Simulation summary

According to LDA, K2NaScF6 (100) (I4/m, tetragonal) (8.9-Å-thick slab) (remark: doubtful: it includes the strain energy of another functional's geometry) has an E_surf of 0.7 J/m².
At the PET-OMat-S (machine-learned potential) level, Ni5In (100) (Cmmm, orthorhombic) (5.5-Å-thick slab) shows an E_surf of 1.9 J/m².
According to HISS, TiNb2Mo (110) (Fm-3m, cubic) (9.1-Å-thick slab) (remark: doubtful: it includes the strain energy of another functional's geometry) has an E_surf of 2.4 J/m².
At the HSE12s level, RaAg2SnS4 (010) (I222, orthorhombic) (7.2-Å-thick slab) (remark: doubtful: it includes the strain energy of another functional's geometry) shows an E_surf of 0.2 J/m².
According to r2SCAN+SOC, Ca5LaN4 (100) (C2/m, monoclinic) (7.6-Å-thick slab) has an E_surf of 0.6 J/m².
According to EAM (force field), Ag2Cu5 (100) (I4/mmm, tetragonal) (5.5-Å-thick slab) has an E_surf of 1.2 J/m².
According to HSE06, the (110) surface of MgScZnIn (F-43m) (7.2 Å film) (remark: doubtful: it includes the strain energy of another functional's geometry) has an E_surf of 0.9 J/m².
According to PET-OMAD-S (machine-learned potential), CaIr2Zn4 (101) (I4/mmm, tetragonal) (12.3-Å-thick slab) has an E_surf of 1.5 J/m².
At the GGA-PBEsol level, RuB (110) (I41md, tetragonal) (4.0-Å-thick slab) shows an E_surf of 3.4 J/m².
According to PBEsol+D3(BJ), CaCuBi (010) (Pnma, orthorhombic) (4.6-Å-thick slab) (remark: doubtful: it includes the strain energy of another functional's geometry) has an E_surf of 1.3 J/m².
According to r2SCAN+D4, the (100) surface of NaAg2Cl3 (I4/mmm) (5.8 Å film) has an E_surf of 0.5 J/m².
At the r²SCAN level, MnAlSi (110) (I4mm, tetragonal) (8.5-Å-thick slab) shows an E_surf of 1.6 J/m².
At the r2SCAN+SOC level, In2Al2AsSb3 (010) (P1, triclinic) (4.4-Å-thick slab) (remark: doubtful: it includes the strain energy of another functional's geometry) shows an E_surf of 0.4 J/m².
According to vdW-DF-cx, MnCuGa (10-10) (P-62m, hexagonal) (8.1-Å-thick slab) (remark: doubtful: it includes the strain energy of another functional's geometry) has an E_surf of 2.0 J/m².
According to MACE-MPA-0 (machine-learned potential), HfNi4P2 (001) (P42/mnm, tetragonal) (5.3-Å-thick slab) has an E_surf of 2.0 J/m².
According to GGA-PBEsol, YIr2GaSi (100) (P4/nmm, tetragonal) (4.1-Å-thick slab) has an E_surf of 1.8 J/m².